DFT results

r²SCAN+rVV10 gives NaLiCaCl4 (Cc) a ρ_calc of 2.07 g cm⁻³, an energy relative to competing phases of 33 meV/atom and an atomization energy per atom of 3.85 eV per atom.
r²SCAN+rVV10 gives PdReCl6 (P-1, No. 2) a ρ_calc of 4.68 g cm⁻³ and an atomization energy per atom of 3.32 eV per atom.
r²SCAN+rVV10 gives InTaS3I (Pc) a ρ_calc of 5.15 g cm⁻³, an energy relative to competing phases of 51 meV/atom, an atomization energy per atom of 4.52 eV per atom and a total density of states (TDOS) at EF of 0.29 per eV per atom.
Experiment gives RuP2 (Pnnm) a density of 6.256 g/cm³ (loellingite, 298 K). r2SCAN predicts that marcasite ruthenium diphosphide has a ρ_calc of 6.19 g cm⁻³, an energy relative to competing phases of -76 meV/atom and an atomization energy per atom of 5.05 eV per atom.